Simulation summary

Cd3MgS2Se2 (space group R-3m) was studied in DFT (r2SCAN), where its mh* (harmonic average over directions) equals 0.556 mₑ.
titanite-type CaGe2O5 (space group C2/c) (at 4 GPa) was studied in DFT (PBEsol), where its mh* (harmonic average over directions) equals 2.556 mₑ and its 50th-percentile optical transition energy equals 9.728 eV.
CdCr2SnO6 (space group R3) was studied in hybrid DFT (HSE06), where its mh* (harmonic average over directions) equals 3.597 mₑ and its largest local spin magnetic moment μ_spin equals 2.636 Bohr magnetons.
C6H18Si2Te (space group C2/c) was studied in SG4, where its mh* (harmonic average over directions) equals 3.406 mₑ.
SnGaBO4 (space group Pnma) was studied in TASK, where its mh* (harmonic average over directions) equals 1.826 mₑ.
Within hybrid DFT (HSE06), Sn2ZrPbO6 (space group P4mm) (at 5 GPa) (remark: doubtful) is found to have a mh* (harmonic average over directions) of 0.688 mₑ.
hexagonal beryllium nitride (-1.5% biaxial strain in the (0001) plane) was studied in rSCAN, where its mh* (harmonic average over directions) equals 0.792 mₑ, its E_strained − E_unstrained equals 6.271 meV per atom and its avg. in-plane stress (+ = tension) equals -9.791 GPa.
Within r2SCAN+rVV10, C6H2Br2N2O (space group P2_12_12_1) is found to have a mh* (harmonic average over directions) of 5.330 mₑ.
Within DFT (PBEsol), SrGe2Te3 (space group Immm) (remark: doubtful) is found to have a mh* (harmonic average over directions) of 0.129 mₑ.
Within N12, C9H4Cl3IO (space group P-1) (at 3 GPa) is found to have a mh* (harmonic average over directions) of 2.321 mₑ.
Rb2HfCl4Br2 (space group C2/m) (on the lattice of Cs2HfCl4Br2) was studied in DFT (PBEsol) (remark: doubtful), where its mh* (harmonic average over directions) equals 2.398 mₑ.
Within mTASK, B2S2O9 (space group C2) (+1% biaxial strain in the (001) plane) is found to have a mh* (harmonic average over directions) of 2.856 mₑ.
Within hybrid DFT (HSE06), CsRb2BiO4 (space group I-42m) (remark: doubtful) is found to have a mh* (harmonic average over directions) of 4.114 mₑ.
Ba2Cd2AsSbF2 (space group P4mm) was studied in MGGAC, where its mh* (harmonic average over directions) equals 0.437 mₑ.
Within DFT (PBEsol), Zn2P2O7 (zinc diphosphate) (space group P2_1/c) (remark: doubtful) is found to have a mh* (harmonic average over directions) of 1.894 mₑ.
Sr2AgSb (space group Fm-3m) was studied in LMBJ (remark: doubtful: the gap is so narrow that the bands may be inverted), where its mh* (harmonic average over directions) equals 0.099 mₑ.